Simulation summary

Within r²SCAN+U, Ba2Co(OH)6 [P21/c] is found to have a per-atom electron population of the occupied H(1s) states of 0.3 and a mean energy of the filled hydrogen 1s states measured from the valence band edge of -5.85 eV.
Pd12Ag6Se [R-3] was studied in r2SCAN, where its mean Bader basin volume V_Bader of Pd equals 15.8 Å^3, its mean Bader basin volume V_Bader of Ag equals 15.3 Å^3 and its mean Bader basin volume V_Bader of Se equals 16.7 Å^3.
Within r2SCAN, La3MnSi2 [Pnma] is found to have a net spin moment of 0.4 μB per atom.
orthorhombic InTi6Sb [Amm2] was studied in r2SCAN, where its mean atoms-in-molecules (AIM) charge on Ti equals 0.56 e, its mean atoms-in-molecules (AIM) charge on In equals -1.54 e and its mean atoms-in-molecules (AIM) charge on Sb equals -1.81 e.